beta-carborundum, substitutional O impurity at the C site, 3C polytype, charge +1, spin 1/2, about Td symmetry, nucleus: C with 4 Si at 1.89 Å, 5.53 Å from the atom with the most spin, mean of 8 alike by HSE06 (remark: the cell is far too small for this state) → isotropic ¹³C hyperfine coupling a 13.4 MHz, axial ¹³C hyperfine coupling b (A∥ = a + 2b) 0.01 MHz, net spin on the atom (in its Voronoi cell) 0.002 electrons, net s spin on the atom (in its PAW sphere) 0.002 electrons